First-principles data

| Crystal | Symmetry | Case | Functional | Remark | Oxygen-17 hyperfine interaction tensor eigenvalue closest to zero [MHz] | ¹⁷O principal hyperfine coupling constant (middle by magnitude) [MHz] | ¹⁷O HFC principal value Aii (greatest in magnitude) [MHz] | Core contribution to the ¹⁷O Fermi contact term [MHz] |
|---|---|---|---|---|---|---|---|---|
| quartz (SiO2) | P3_221, no. 154 | C-for-O substitution, charge -1, spin 1/2, about C1 symmetry, nucleus: O with 2 Si at 1.60 to 1.65 Å, 2.81 Å from the atom with the most spin | HSE06 | - | -3.38 | -3.58 | -17.9 | 3.66 |
| monoclinic HfO2 | - | Ni-for-Hf substitution, charge -1, spin 1/2, about C1 symmetry, nucleus: O with 2 Hf at 2.01 to 2.08 Å and 1 Ni at 2.14 Å, 2.14 Å from the atom with the most spin | HSE06 | the ground state is unsure | -43.9 | -44.3 | -79.7 | 8.87 |
| theta-Al2O3 | - | Al vacancy, charge +1, spin 1, on the Al site with 4 O at a mean 1.77 Å, about C1 symmetry, nucleus: O with 2 Al at 1.89 to 1.90 Å, with the most spin | HSE06 | the state is in doubt | 42.8 | 43.4 | -157 | 55.9 |